Calculated properties

PBEsol+D3(BJ) run on Na2ZnGeTe4 in I-4 (remark: doubtful: it includes the strain energy of another functional's geometry) finished: ΔHf = -0.35 eV per atom
r²SCAN+rVV10 run on AlInF4 in C2/c finished: ΔHf = -3.21 eV per atom
LDA run on MoWRh6 in P-6m2 finished: ΔHf = -0.30 eV per atom
PET-OMAD-S+D3(BJ) (machine-learned potential) run on InGaAlAs3 in Cm finished: ΔHf = -0.24 eV per atom